When Hf in siliceous MER zeolite containing 1 Ge is calculated with PBE-D4, the binding energy of H2O is 79.6 kJ mol⁻¹, the ρ_calc is 2.08 g/cm³ and the PLD is 2.5 Å.